formula	space group	system	functional	remark	result
Co-Cu compound CoCu11	C2/m	-	r²SCAN	-	crystal density 9.142 g/cc; average nearest-neighbor distance 2.526 Å; cell length a 8.396 Å; length of lattice vector b 7.615 Å; cell parameter along the c axis 4.377 Å; β (conventional cell) 100.3 degrees
Al6N5As	R3	-1% isotropic strain within the (0001) plane	r²SCAN	-	atomic volume 11.8 Å³/atom
rhenium palladium silicide (RePd5Si)	P4/mmm	-	r²SCAN	-	magnetic moment 0.46 μ_B/atom
C18H4Cl4As4S4	P-1	-	HSE06+D3	doubtful: the cells may differ in a second way, such as a distortion that only some of them made, so their differences needn't come from the stated change	theoretical direct band gap 1.590 eV
In2Ga2NSb3	R-3m	-	r²SCAN+D3(BJ)-ATM	-	atomic volume 21.4 Å³/atom
Nb-Ru-In compound Nb3Ru4In	R-3m	-	GGA-PBEsol	-	single-crystal elastic constant C33 353.4 GPa; single-crystal elastic constant C44 25.74 GPa; Poisson's ratio (Voigt–Reuss–Hill average) 0.424; polycrystalline longitudinal elastic wave velocity v_l 5.169 km/s; transverse wave speed c_T in a polycrystalline solid 1.882 km/s; θ_D from the mean sound velocity 254.7 K
Ag2CuAl6	Immm	-	r²SCAN	-	density of states within about 0.2 eV of the Fermi energy 0.282 states/eV per atom
hafnium titanium tantalum silicide (Hf3TiTa4Si4)	Amm2	-1% [010] uniaxial strain	TPSS	-	density of states within about 0.4 eV of the Fermi energy 0.500 states/eV per atom